DFT results

Within DFT-r2SCAN, the Cu-decorated (001) Σ5 twist GB in BCC Mo (substitutional (Mo replaced), solute loading 2.01 atoms per nm²) is found to have a nearest-neighbour Cu–Mo spacing (minimum) of 2.53 angstrom, a Q_Bader of solute Cu of -0.57 e and a dilation normal to the GB plane relative to the clean GB of -0.06 angstrom.
the reaction Rh(acac)(cod)* → Rh(CH3C(O)CHC(CH2)O)(cod)* + H* on Rh(111) precovered with 15.9 Zn per nm² (1.57 nm² cell, acac: acetylacetonate, cod: 1,5-cyclooctadiene) was studied in harmonic transition-state theory on rev-vdW-DF2 (remark: this method missed its lab check on clean surfaces' barriers; may be too fast, as any rise to the separated fragments isn't counted), where its log10 kf(200 °C) in s⁻¹ equals -0.7, its log10 kf(300 °C) in s⁻¹ equals 1.6, its log10 kf(400 °C) in s⁻¹ equals 3.1 and its log10 of the reaction probability per gas-surface collision at 300 °C equals -9.6.